ordered Au2Zn0.5Hg0.5GeS4 in Pm, monoclinic / DFT-r2SCAN / average distance from Hg to its 6 nearest neighbors 2.771 Å / average distance from Zn to its 6 nearest neighbors 2.605 Å